| Crystal | Space group | Theory | Frequency of the lowest Γ-point optical mode (negative values denote imaginary frequencies) [1/cm] |
|---|---|---|---|
| MnPd5Co6 | Cmmm | PET-OMat-S (machine-learned potential) | 85.56 |